Simulation summary

Compound  Space group  Functional  Remark  Result
Sr$_2$Ga$_2$SiO$_7$  P2$_1$  r2SCAN meta-GGA  signs depend on the cell's orientation  piezoelectric stress coefficient (e14) -0.01 C/m²; piezoelectric stress coefficient (e16) -0.02 C/m²; piezoelectric stress coefficient (e21) -0.08 C/m²; piezoelectric stress coefficient (e22) -0.06 C/m²; piezoelectric stress coefficient (e23) 0.00 C/m²; piezoelectric stress coefficient (e25) 0.12 C/m²
SiBPN$_4$  R3  r2SCAN meta-GGA  signs depend on the cell's orientation  piezoelectric stress coefficient (e11) -0.11 C/m²; piezoelectric stress coefficient (e14) -0.09 C/m²; piezoelectric stress coefficient (e15) 0.08 C/m²; piezoelectric stress coefficient (e22) 0.05 C/m²; piezoelectric stress coefficient (e31) 0.15 C/m²; piezoelectric stress coefficient (e33) -0.05 C/m²
La$_3$Y$_{13}$O$_{24}$  P1  r2SCAN meta-GGA  signs depend on the cell's orientation  piezoelectric stress coefficient (e11) 0.09 C/m²; piezoelectric stress coefficient (e12) -0.01 C/m²; piezoelectric stress coefficient (e13) 0.03 C/m²; piezoelectric stress coefficient (e14) -0.03 C/m²; piezoelectric stress coefficient (e15) -0.02 C/m²; piezoelectric stress coefficient (e16) 0.02 C/m²
NaMg3Al6Si6O18(BO3)3(OH)4  R3m  r2SCAN meta-GGA  signs depend on the cell's orientation  piezoelectric stress coefficient (e15) -0.26 C/m²; piezoelectric stress coefficient (e22) -0.02 C/m²; piezoelectric stress coefficient (e31) -0.24 C/m²; piezoelectric stress coefficient (e33) -0.30 C/m²
KNaGeO3  Pna21  r2SCAN meta-GGA  signs depend on the cell's orientation  piezoelectric stress coefficient (e15) -0.29 C/m²; piezoelectric stress coefficient (e24) 0.09 C/m²; piezoelectric stress coefficient (e31) -0.24 C/m²; piezoelectric stress coefficient (e32) 0.31 C/m²; piezoelectric stress coefficient (e33) -1.04 C/m²
Mg$_2$ZnMoN$_4$  I$\bar{4}$2m  r2SCAN meta-GGA  signs depend on the cell's orientation  piezoelectric stress coefficient (e14) -0.40 C/m²; piezoelectric stress coefficient (e36) -0.35 C/m²
TaFeRuAl  F$\bar{4}$3m  r2SCAN meta-GGA  signs depend on the cell's orientation  piezoelectric stress coefficient (e14) -0.49 C/m²
epsilon-InSe  P-6m2  r²SCAN+rVV10 and r²SCAN  signs depend on the cell's orientation  piezoelectric stress coefficient (e22) 0.00 C/m²
Cu3VSe2S2  Cmm2  r2SCAN meta-GGA  signs depend on the cell's orientation  piezoelectric stress coefficient (e15) 0.10 C/m²; piezoelectric stress coefficient (e24) -0.14 C/m²; piezoelectric stress coefficient (e31) 0.08 C/m²; piezoelectric stress coefficient (e32) -0.13 C/m²; piezoelectric stress coefficient (e33) 0.02 C/m²
TlBiP2S6  P21  r2SCAN meta-GGA  signs depend on the cell's orientation  piezoelectric stress coefficient (e34) 0.02 C/m²; piezoelectric stress coefficient (e36) 0.15 C/m²
HoPtSb  F-43m  r2SCAN meta-GGA  signs depend on the cell's orientation  piezoelectric stress coefficient (e14) 0.34 C/m²
MgBeSn$_2$As$_4$  I$\bar{4}$  r²SCAN+rVV10 and r²SCAN  signs depend on the cell's orientation  piezoelectric stress coefficient (e14) 0.04 C/m²; piezoelectric stress coefficient (e15) -0.02 C/m²; piezoelectric stress coefficient (e31) -0.04 C/m²; piezoelectric stress coefficient (e36) -0.03 C/m²
Ag$_2$AlBSe$_4$  I$\bar{4}$  r2SCAN meta-GGA  signs depend on the cell's orientation  piezoelectric stress coefficient (e14) 0.42 C/m²; piezoelectric stress coefficient (e15) -0.05 C/m²; piezoelectric stress coefficient (e31) -0.09 C/m²; piezoelectric stress coefficient (e36) -0.03 C/m²
BaAg$_2$TiSe$_3$S  P1  r²SCAN+rVV10 and r²SCAN  signs depend on the cell's orientation  piezoelectric stress coefficient (e31) 0.19 C/m²; piezoelectric stress coefficient (e32) 0.16 C/m²; piezoelectric stress coefficient (e33) 0.02 C/m²; piezoelectric stress coefficient (e34) -0.02 C/m²; piezoelectric stress coefficient (e35) 0.10 C/m²; piezoelectric stress coefficient (e36) 0.21 C/m²
GeRuSe  Pmn2$_1$  r2SCAN meta-GGA  signs depend on the cell's orientation  piezoelectric stress coefficient (e15) 0.10 C/m²; piezoelectric stress coefficient (e24) 0.63 C/m²; piezoelectric stress coefficient (e31) 0.31 C/m²; piezoelectric stress coefficient (e32) 0.56 C/m²; piezoelectric stress coefficient (e33) 0.77 C/m²
Sr$_3$GeO$_5$  I4cm  r2SCAN meta-GGA  signs depend on the cell's orientation  piezoelectric stress coefficient (e15) 0.23 C/m²; piezoelectric stress coefficient (e31) 0.55 C/m²; piezoelectric stress coefficient (e33) 2.09 C/m²
NbP$_2$Se$_6$  P1  r²SCAN+rVV10 and HSE06  signs depend on the cell's orientation  piezoelectric stress coefficient (e11) 0.02 C/m²; piezoelectric stress coefficient (e12) -0.03 C/m²; piezoelectric stress coefficient (e13) -0.02 C/m²; piezoelectric stress coefficient (e14) -0.01 C/m²; piezoelectric stress coefficient (e15) 0.01 C/m²; piezoelectric stress coefficient (e16) -0.19 C/m²
AsTeS2  P1  r²SCAN+rVV10 and r²SCAN  signs depend on the cell's orientation  piezoelectric stress coefficient (e21) 0.05 C/m²; piezoelectric stress coefficient (e22) 0.01 C/m²; piezoelectric stress coefficient (e23) 0.29 C/m²; piezoelectric stress coefficient (e24) 0.14 C/m²; piezoelectric stress coefficient (e25) 0.09 C/m²; piezoelectric stress coefficient (e26) 0.00 C/m²
BiCuMo2O8  P1  r2SCAN meta-GGA  signs depend on the cell's orientation  piezoelectric stress coefficient (e21) -0.37 C/m²; piezoelectric stress coefficient (e22) -0.11 C/m²; piezoelectric stress coefficient (e23) -0.53 C/m²; piezoelectric stress coefficient (e24) -0.26 C/m²; piezoelectric stress coefficient (e25) -0.21 C/m²; piezoelectric stress coefficient (e26) -0.33 C/m²
CuGaGeTe4  I-4  r²SCAN+rVV10 and r²SCAN  signs depend on the cell's orientation  piezoelectric stress coefficient (e14) -0.04 C/m²; piezoelectric stress coefficient (e15) 0.17 C/m²; piezoelectric stress coefficient (e31) 0.12 C/m²; piezoelectric stress coefficient (e36) -0.11 C/m²
ordered Ba$_2$SiTe$_{2.5}$Se$_{1.5}$  P1  r²SCAN+rVV10 and r²SCAN  signs depend on the cell's orientation  piezoelectric stress coefficient (e21) -0.02 C/m²; piezoelectric stress coefficient (e22) 0.00 C/m²; piezoelectric stress coefficient (e23) 0.01 C/m²; piezoelectric stress coefficient (e24) -0.03 C/m²; piezoelectric stress coefficient (e25) -0.02 C/m²; piezoelectric stress coefficient (e26) 0.00 C/m²
Ag$_6$TaVSe$_8$  P$\bar{4}$m2  r²SCAN+rVV10 and r²SCAN  signs depend on the cell's orientation  piezoelectric stress coefficient (e15) -0.08 C/m²; piezoelectric stress coefficient (e31) -0.08 C/m²
ordered In$_{0.75}$Al$_{0.25}$P  P$\bar{4}$3m  r2SCAN meta-GGA  signs depend on the cell's orientation  piezoelectric stress coefficient (e14) 0.02 C/m²
MnP$_4$O$_{12}$  P2$_1$  r²SCAN+U and HSE06  signs depend on the cell's orientation  piezoelectric stress coefficient (e14) 0.00 C/m²; piezoelectric stress coefficient (e16) 0.04 C/m²; piezoelectric stress coefficient (e21) -0.01 C/m²; piezoelectric stress coefficient (e22) 0.15 C/m²; piezoelectric stress coefficient (e23) 0.09 C/m²; piezoelectric stress coefficient (e25) 0.05 C/m²